{"formula": "Σ9(114) tungsten grain boundary containing an interstitial carbon impurity at position 3", "xc": "PET-MAD (a learned potential)", "segregation energy normalised per defect [eV]": -2.48, "volume expansion per unit boundary area [angstrom]": 0.434}
{"formula": "a Σ19(116) grain boundary in Cu with S in hole 1 and S for its roomy atom and its tight atom taken out", "xc": "PET-MAD (a learned potential, grain ang: 16, relaxed ang: 12)", "segregation energy normalised per defect [eV]": -0.484, "volume expansion per unit boundary area [angstrom]": 0.992}
{"formula": "(11-24) GB in Ru with C inserted in interstice 1", "xc": "r2SCAN meta-GGA", "segregation energy normalised per defect [eV]": -1.53, "grain boundary energy [J m⁻²]": 1.18, "volume expansion per unit boundary area [angstrom]": 0.467, "grain boundary specific resistivity [fΩ m²]": 0.6282}
{"formula": "(10-11) grain boundary in Ru with C in hole 1 and O in hole 2, in a 2-fold cell", "xc": "PET-MAD (a learned potential)", "segregation energy normalised per defect [eV]": -0.388, "grain boundary energy [J m⁻²]": -0.0729, "volume expansion per unit boundary area [angstrom]": 0.609}
{"formula": "a Σ3(112) grain boundary in Mo with S for its roomy atom and S for its tight atom, in a 3-fold cell", "xc": "PET-MAD (a learned potential)", "segregation energy normalised per defect [eV]": -0.903, "grain boundary energy [J m⁻²]": -0.206, "volume expansion per unit boundary area [angstrom]": 0.798}
{"formula": "Σ3(111) GB in Cu with a vacancy at its large-volume site, in a 2× supercell", "xc": "PET-MAD (a learned potential)", "segregation energy normalised per defect [eV]": -0.141, "grain boundary energy [J m⁻²]": 1.54, "volume expansion per unit boundary area [angstrom]": 0.657}
{"formula": "Σ5(210) grain boundary in copper with carbon atoms occupying interstices 1 and 2 in a 2-fold supercell", "xc": "r2SCAN meta-GGA", "segregation energy normalised per defect [eV]": -1.37, "volume expansion per unit boundary area [angstrom]": 0.881, "grain boundary specific resistivity [fΩ m²]": 0.7031}
{"formula": "(10-14) GB in Ru with O inserted in interstice 1", "xc": "LDA (Quantum ESPRESSO, on a learned potential's structure)", "segregation energy normalised per defect [eV]": -2.55, "grain boundary energy [J m⁻²]": 0.546}
{"formula": "a Σ3(111) grain boundary in Mo with O in hole 2, in a 2-fold cell", "xc": "r2SCAN meta-GGA", "segregation energy normalised per defect [eV]": -2.56, "grain boundary energy [J m⁻²]": 0.873, "volume expansion per unit boundary area [angstrom]": 0.391, "grain boundary specific resistivity [fΩ m²]": 0.743}
{"formula": "(134) Σ13 coincidence-site-lattice boundary of molybdenum with an interstitial carbon atom in hole 3", "xc": "PET-MAD (a learned potential)", "segregation energy normalised per defect [eV]": -1.56, "volume expansion per unit boundary area [angstrom]": 0.210}
{"formula": "Co Σ17(410) grain boundary (structure II) co-doped with interstitial B (site 1) and interstitial S (site 2)", "xc": "PET-OMATPES (a learned potential)", "segregation energy normalised per defect [eV]": -1.42, "grain boundary energy [J m⁻²]": -0.0619, "volume expansion per unit boundary area [angstrom]": 0.701}
{"formula": "Σ5(310) Rh GB interstitially co-doped with S at position 1 and H at position 2", "xc": "PET-MAD (a learned potential)", "segregation energy normalised per defect [eV]": -1.11, "volume expansion per unit boundary area [angstrom]": 0.779}
{"formula": "(20-21) grain boundary in Ru with S at interstitial site 1, O at interstitial site 2 and substitutional O at the compressed site", "xc": "PET-MAD (a learned potential)", "segregation energy normalised per defect [eV]": -1.39, "grain boundary energy [J m⁻²]": -1.97, "volume expansion per unit boundary area [angstrom]": 1.33}
{"formula": "a (10-12) grain boundary in Ru with S in hole 1 and S for its tight atom", "xc": "PET-MAD (a learned potential)", "segregation energy normalised per defect [eV]": -0.8, "grain boundary energy [J m⁻²]": -0.755, "volume expansion per unit boundary area [angstrom]": 1.62}
{"formula": "Co Σ5(310) grain boundary (structure 2) with H at interstitial site 1 and Si at interstitial site 3", "xc": "PET-OMATPES (a learned potential)", "segregation energy normalised per defect [eV]": -0.603, "grain boundary energy [J m⁻²]": 0.782, "volume expansion per unit boundary area [angstrom]": 0.803}
{"formula": "Ru (10-12) GB with a vacancy at the compressed site (3× supercell)", "xc": "r²SCAN (our DFT code, relaxing)", "segregation energy normalised per defect [eV]": -1.43, "grain boundary energy [J m⁻²]": 1.45, "volume expansion per unit boundary area [angstrom]": 0.189}